First-principles data

hybrid DFT (HSE06) run on substrate-free 1L 2H-WSe2 with one Mg adatom (remark: not checked against measurements) finished: formation energy when neutral (from hcp Mg) = 1.44 eV